rhombohedral CBrN (No. 160) by SevenNet-0+D3(BJ) (machine-learned potential) => c44 2.06 GPa, Poisson's ratio from the Hill-averaged bulk and shear moduli 0.306
tetragonal MgCu₂WN₄ (No. 121), +3% [100] uniaxial strain, lateral dimensions fixed by r²SCAN => mean nearest-neighbour distance 1.945 angstrom, shortest bond length from N to its first coordination sphere 1.886 angstrom, longest N–neighbour distance in the first coordination sphere 2.094 angstrom